DFT results

Compound  Case  Functional  Remark  Minimum segregation energy over all sites, relative to the most stable bulk W site (negative if bound) [eV]
O-doped Σ5 (310)[001] symmetric tilt grain boundary in bcc W  1.26 at/nm² of solute  RPBE  the same calculation in r2SCAN missed its lab check  -2.52